DFT results

trigonal KLiZnTe2 (space group #156) by HSE -> calculated electronic band gap 1.69 eV
orthorhombic Au3NbSe2Te2 (space group #35) by GGA-PBEsol -> calculated electronic band gap 0.67 eV